Simulation summary

hexagonal Re [P63/mmc], freestanding nanowire (growth direction [0001], diameter 0.74 nm), 13 atoms per repeat / PBEsol on rescaled r2SCAN geometries (remark: this method missed its lab check on elements' work functions) / Φ: 4.43 eV